La4YbSi3O13 (P63) (temperature: 300) was studied in DFT-HSE06, where its HSE06 lattice thermal conductivity along the most conductive direction at 300 K equals 1.69 W/m·K, its mean phonon thermal conductivity κ_ph at 300 K for isotopically pure material (Boltzmann transport, HSE06) equals 1.44 W/m·K, its τ_4ph⁻¹/τ_tot⁻¹ for heat-carrying phonons at T = 300 K (HSE06, Boltzmann equation) equals 19.9 %, its HSE06 BTE mean free path Λ_50 at 50% thermal conductivity accumulation at 300 K equals 16.7 nm, its a-axis lattice thermal conductivity at 300 K (BTE, HSE06) equals 1.30 W/m·K and its lattice thermal conductivity along the b axis at 300 K from the Boltzmann transport equation with HSE06 equals 1.30 W/m·K.
Within DFT-HSE06, Rh2O3(II)-type Al2O3 is found to have a HSE06 lattice thermal conductivity along the most conductive direction at 300 K of 23.31 W/m·K.